Simulation summary

Pb3S2Se [Immm], (100) surface, 10.5 Å film by HSEsol+SOC → E_vac − E_VBM 4.77 eV
AgSbS2 [Pnma], (010) surface plane, 9.6 Å thin film by PBEsol+D3(BJ) → E_vac − E_VBM 5.50 eV